Compound & Space group & Theory & Result \\
\hline
orthorhombic MgZn$_2$S$_2$Te & #44 & DFT-LDA & hole mass (harmonic mean over directions) 0.574 m_e \\
tetragonal calcium ruthenium oxide CaRuO$_4$ & #141 & PBEsol+DMFT & largest lasting moment of a d shell in the paramagnet 1.244 μB; largest instantaneous moment of a d shell 1.939 μB \\